Calculated properties

With r²SCAN, we obtain for SrPd2As2 [I4/mmm] (+3% biaxial strain in the (001) plane) a strain perpendicular to the (001) plane of -2.932 %.

With PBEsol, we obtain for tetragonal O4TiW [P-42_1m, No. 113] (+3% biaxial strain in the (001) plane) a strain perpendicular to the (001) plane of -2.700 %.